{"formula": "methylated amorphous SiO2 (a model of SiOCH), with 2.8 Si-CH3 and 1.4 OH per nm²", "case": "reaction O-H* + HfCl4 → O-HfCl3* + HCl at a full inhibitor layer of acetic acid (bound by AcOH + OH* → C2H3O2* + H2O; 0.7 per nm²), 1.45 nm² cell", "xc": "r²SCAN+rVV10", "remark": "one patch of a glass that a learned potential made; the slab may have a lower form", "transition-state H–Cl distance (reacting atoms) [angstrom]": 1.38, "transition-state Hf–O distance (reacting atoms) [angstrom]": 2.01, "transition-state O–H distance (reacting atoms) [angstrom]": 1.50, "transition-state Hf–Cl distance (reacting atoms) [angstrom]": 2.83}